Within transition-state theory on r²SCAN+rVV10 (no better than guessing on published processes), the initial uptake of bis(cyclopentadienyl)cobalt after the inhibitor bis(dimethylamino)dimethylsilane (100 Pa; a layer with a one-molecule gap in each cell wherever it stays, which leaves Co(0001) with none) on clean (0001) surface of cobalt in comparison with amorphous SiO2 bearing 4.1 OH per square nanometer (partial pressure of the precursor: 10 Pa) (remark: this method missed its lab check on sticking probabilities; first steps on ideal surfaces, not a film's selectivity; one patch of a glass that a learned potential made; the slab has a lower form; this approach missed its lab check on selectivity; uptake on Co(0001) may be too high; uptake on SiO2 is rough) is found to have a log10 of the uptake rate on Co(0001) over that on SiO2 (150 °C) of 14.3, a log10 of the uptake rate on Co(0001) over that on SiO2 (250 °C) of 12.5 and a log10 of the uptake rate on Co(0001) over that on SiO2 (350 °C) of 11.3.